Simulation summary

MACE-MPA-0 (machine-learned potential) predicts that Hf₂PbSiO₈ [Cmm2] has a bulk modulus of 187 GPa.

PBEsol predicts that Ni2PdIn [P4/mmm] has a bulk modulus of 174 GPa.

HSE06 predicts that LaTi2CoPd [I4mm] has a bulk modulus of 105 GPa.

PBEsol gives Zr₂Mo₂CN [P2/m] a bulk modulus of 212 GPa.

PBEsol predicts that GeTa3C3Sn [Amm2] has a bulk modulus of 136 GPa.

MACE-MPA-0 (machine-learned potential) predicts that Na₂TiSe₃ [Imm2] has a bulk modulus of 25 GPa.

PBEsol gives Zr₂TiPt₃GeSi₂ [Imm2] a bulk modulus of 167 GPa.

PBEsol predicts that Nb₈Sn [Fmmm] has a bulk modulus of 178 GPa.

HSE06 gives HfV₂C₂ [R3̄m] a bulk modulus of 241 GPa.

MACE-MPA-0 (machine-learned potential) gives Ta3Pd2Zn [P4mm] a bulk modulus of 175 GPa.

HSE06 predicts that RuRh₂Pt [I4̄m2] has a bulk modulus of 309 GPa.

PBEsol gives YAu2Ga3 [P6/mmm] a bulk modulus of 103 GPa.

PBEsol predicts that Ag₃AuSe₂ [R32] has a bulk modulus of 54 GPa.

PET-MAD-S 1.6 (machine-learned potential) predicts that SrAu₂CuSn [I4̄m2] has a bulk modulus of 67 GPa.

PBEsol predicts that InGa5PSb5 [Pmm2] has a bulk modulus of 53 GPa.

PET-OMAD-S (machine-learned potential) predicts that CaAg₅Mg [I4̄m2] has a bulk modulus of 73 GPa.

r²SCAN gives CdMg₃O₄ [R3̄m] a bulk modulus of 160 GPa.

PBEsol predicts that Y₃ScPt₄ [P4/mmm] has a bulk modulus of 129 GPa.

PET-MAD-S 1.6 (machine-learned potential) gives Mg₂InN [P6₃/mmc] a bulk modulus of 67 GPa.

PET-OMat-S (machine-learned potential) gives TiRh₄Zn₂Al [P4/mmm] a bulk modulus of 186 GPa.

When CaZrO3 (Pnma) is measured, the bulk modulus is 154 GPa. MACE-MPA-0 (machine-learned potential) predicts that CaZrO₃ (calcium zirconate) [Cmcm] has a bulk modulus of 131 GPa.

PBEsol gives Mn2OsSn [F-43m] (remark: doubtful) a bulk modulus of 201 GPa.

PBEsol predicts that Li3SbSe3S [Cm] has a bulk modulus of 27 GPa.

r²SCAN gives AuSnSb2 [Cmmm] a bulk modulus of 70 GPa.

PBEsol gives Ti4Ag [I4/mmm] a bulk modulus of 118 GPa.

PET-OMat-S (machine-learned potential) predicts that MgZnHfTiN₄ [P2/m] has a bulk modulus of 195 GPa.

PBEsol gives AlB4N5 [R3m] a bulk modulus of 323 GPa.

MACE-MPA-0 (machine-learned potential) gives La₂AlPb [Amm2] a bulk modulus of 48 GPa.

PET-OMAD-S (machine-learned potential) predicts that CuIn₂AsTe₂ [I4̄m2] has a bulk modulus of 50 GPa.

MACE-MPA-0 (machine-learned potential) gives HfV5C3N3 [P3m1] a bulk modulus of 271 GPa.

rVV10 predicts that In₂Ga₂S₃Se [R3m] has a bulk modulus of 32 GPa.

PBEsol gives In₃GaAlP₅ [R3m] a bulk modulus of 73 GPa.